Task: estimate the r²SCAN, against HSE06's band edges result for oxygen-site nitrogen (N_O) in Rb2U2O7 (rubidium diuranate) (space group P21/c).
Answer: defect's deepest level, from the nearer band edge 1.65 eV, defect's donor level, below the conduction-band bottom 2.42 eV and dopant acceptor level above the valence-band top 1.98 eV